First-principles data

PET-OMAD-S (machine-learned potential) run on PtSi (space group No. 221) finished: incompressibility = 190 GPa
MACE-MPA-0 (machine-learned potential) run on BiRuO₃ (space group No. 160) finished: incompressibility = 117 GPa
GFN1-xTB (tight binding) run on Ga₂AlP₂As (space group No. 156) finished: incompressibility = 60 GPa
PET-MAD-S 1.6 (machine-learned potential) run on ZnHgSeTe (space group No. 25) finished: incompressibility = 48 GPa
GGA-PBEsol run on Cd₃SnS₄ (space group No. 221) finished: incompressibility = 79 GPa
GGA-PBEsol run on Ti₂HfCN₂ (space group No. 139) finished: incompressibility = 276 GPa
GGA-PBE run on L10 PdZn (space group No. 123) finished: incompressibility = 141 GPa
MACE-MPA-0+D3(BJ) (machine-learned potential) run on MgZnSc₄O₈ (space group No. 216) finished: incompressibility = 159 GPa
LDA run on zinc-blende SnC (space group F-43m) finished: incompressibility = 145 GPa
PET-OMAD-S (machine-learned potential) run on Hf₄TaC₅ (space group No. 166) finished: incompressibility = 245 GPa
optB88-vdW run on TaSe₂ (space group No. 205) finished: incompressibility = 106 GPa; vs experiment: TaSe2 (phase not stated): bulk modulus = 44 GPa
PBE+D3(BJ) run on Hg₃S₂Se (space group No. 5) finished: incompressibility = 25 GPa
PET-OMAD-S+D3(BJ) (machine-learned potential) run on loellingite FeAs₂ finished: incompressibility = 155 GPa
PET-OMat-S (machine-learned potential) run on La2FeAlO6 (space group R-3) finished: incompressibility = 64 GPa
r²SCAN run on CuAl₃ (space group No. 221) finished: incompressibility = 104 GPa
SevenNet-l3i5 (machine-learned potential) run on YSc₂In₂N₅ (space group No. 1) finished: incompressibility = 171 GPa
MACE-MPA-0 (machine-learned potential) run on HfZrGe₂O₈ (space group No. 8) finished: incompressibility = 158 GPa
PET-OMAD-S (machine-learned potential) run on GaAl₃Sb₂As₂ (space group No. 160) finished: incompressibility = 56 GPa
SevenNet-l3i5 (machine-learned potential) run on Ti₃V₃Al₂C₄ (space group No. 156) finished: incompressibility = 158 GPa
RPBE run on Li₂PbNSb (space group No. 123) finished: incompressibility = 48 GPa
MACE-MPA-0+D3(BJ) (machine-learned potential) run on ScInAlN₃ (space group No. 156) finished: incompressibility = 221 GPa
PET-OMat-S (machine-learned potential) run on NbCoB (space group No. 189) finished: incompressibility = 249 GPa
MACE-MPA-0 (machine-learned potential) run on PbInO₃ (space group No. 221) finished: incompressibility = 92 GPa
PET-OMat-S (machine-learned potential) run on Fe₂MnPtNi₄ (space group No. 25) (remark: not the ground state) finished: incompressibility = 155 GPa